DFT results

Task: estimate the r2SCAN with spin-orbit coupling, self-consistent result for Fe4Ni15Zn in P4/mmm.
Answer: self-consistent anisotropy constant K in r2SCAN -0.21 MJ/m³ and self-consistent anisotropy energy per magnetic atom in r2SCAN -0.015 meV

Q: What does r2SCAN with spin-orbit coupling, self-consistent give for L10 MnIr in P4/mmm?
A: The self-consistent anisotropy constant K in r2SCAN is -21.94 MJ/m³ and the self-consistent anisotropy energy per magnetic atom in r2SCAN is -3.714 meV.

Q: What does r2SCAN with spin-orbit coupling, self-consistent give for Fe6AlGe in P4/mmm?
A: The self-consistent anisotropy constant K in r2SCAN is 2.139 MJ/m³ and the self-consistent anisotropy energy per magnetic atom in r2SCAN is 0.216 meV.

Q: What does r2SCAN with spin-orbit coupling, self-consistent give for hexagonal iron monostannide?
A: The self-consistent anisotropy constant K in r2SCAN is -0.62 MJ/m³ and the self-consistent anisotropy energy per magnetic atom in r2SCAN is -0.142 meV.